α-cristobalite SiO₂(101) with single silanols (one OH per surface Si) at 4.9 per nm², reaction O-H* + MoOCl4 → O-MoOCl3* + HCl (first ligand exchange), 1.63 nm² slab cell | r2SCAN+rVV10 | R(H-Cl) in the transition-state geometry, new bond 1.54 Å | R(Mo-O) in the transition-state geometry, new bond 2.03 Å | TS bond length of the O–H bond that is cleaved 1.21 Å | TS bond length of the Mo–Cl bond that is cleaved 3.35 Å | lower bound on ν‡ (imaginary mode, absolute value) 375 1/cm